We ran scalar-relativistic MP2 on a neutral Cu atom interacting with a neutral Kr atom in vacuum (lowest electronic state found, head-on collision, by centre-of-mass energy) (remark: not checked against measurements) and found that its apsis of the collision at 1000 eV is 0.589 Å and its apsis of the collision at 3000 eV is 0.409 Å.
We ran scalar-relativistic Hartree-Fock on a neutral Tc atom interacting with a neutral I atom in vacuum (lowest electronic state found, head-on collision, by centre-of-mass energy) (remark: not checked against measurements) and found that its apsis of the collision at 1000 eV is 0.715 Å and its apsis of the collision at 3000 eV is 0.513 Å.
We ran scalar-relativistic MP2 on a neutral H atom interacting with a neutral B atom in vacuum (lowest electronic state found, head-on collision, by centre-of-mass energy) (remark: not checked against measurements) and found that its apsis of the collision at 1000 eV is 0.0550 Å.
We ran scalar-relativistic PBE0 on a neutral S atom interacting with a neutral Tl atom in vacuum (lowest electronic state found, head-on collision, by centre-of-mass energy) (remark: not checked against measurements) and found that its apsis of the collision at 300 eV is 0.848 Å, its apsis of the collision at 1000 eV is 0.609 Å and its apsis of the collision at 3000 eV is 0.4256 Å.
We ran scalar-relativistic LDA on a neutral Be atom interacting with a neutral Co atom in vacuum (lowest electronic state found, head-on collision, by centre-of-mass energy) (remark: not checked against measurements) and found that its apsis of the collision at 1000 eV is 0.2892 Å and its apsis of the collision at 3000 eV is 0.1748 Å.
We ran scalar-relativistic PBE0 on a neutral Ru atom interacting with a neutral Re atom in vacuum (lowest electronic state found, head-on collision, by centre-of-mass energy) (remark: not checked against measurements) and found that its apsis of the collision at 300 eV is 0.946 Å, its apsis of the collision at 1000 eV is 0.721 Å and its apsis of the collision at 3000 eV is 0.530 Å.
We ran scalar-relativistic ωB97M-V on a neutral V atom interacting with a neutral Cs atom in vacuum (lowest electronic state found, head-on collision, by centre-of-mass energy) (remark: not checked against measurements) and found that its apsis of the collision at 1000 eV is 0.617 Å and its apsis of the collision at 3000 eV is 0.437 Å.
When a neutral Pd atom interacting with a neutral La atom in vacuum (lowest electronic state found, head-on collision, by centre-of-mass energy) is calculated with scalar-relativistic r²SCAN (remark: not checked against measurements), the apsis of the collision at 300 eV is 0.972 Å, the apsis of the collision at 1000 eV is 0.722 Å and the apsis of the collision at 3000 eV is 0.524 Å.